Simulation summary

| Formula | Space group | System | Method | Remark | ⁶⁹Ga A-tensor eigenvalue of least magnitude [MHz] | ⁶⁹Ga principal hyperfine coupling constant (second largest in magnitude) [MHz] | Principal value of A(⁶⁹Ga) with the greatest magnitude [MHz] |
|---|---|---|---|---|---|---|---|
| beta-gallia | - | C_O–Hᵢ pair, charge 0, spin 1/2, on the O site with 3 Ga at a mean 1.91 Å, about Cs symmetry, nucleus: Ga with 4 O at 1.83 to 1.87 Å, 3.51 Å from the atom with the most spin, mean of 2 alike | HSE06 hybrid DFT | this charge is never the stable one; the isotropic part lacks core polarization | -7.03 | -7.89 | -7.95 |
| GaN (gallium(III) nitride) | - | B_Ga–Nᵢ pair, charge +2, spin 1/2, about Cs symmetry, nucleus: Ga with 4 N at 1.91 to 2.00 Å, 2.78 Å from the atom with the most spin, mean of 4 alike | HSE06 hybrid DFT | the isotropic part lacks core polarization | 80.1 | 81.2 | 117 |
| InGaZnO₄ (indium gallium zinc oxide) | P2/m, no. 10 | Ga_Zn–V_Zn pair, Ga and Zn ordered in rows, charge 0, spin 1/2, about Cs symmetry, nucleus: Ga with 5 O at 1.88 to 2.05 Å, part of the defect, 4.85 Å from the atom with the most spin | HSE06 hybrid DFT | this charge is never the stable one; the isotropic part lacks core polarization | -1.62 | -2.13 | -2.16 |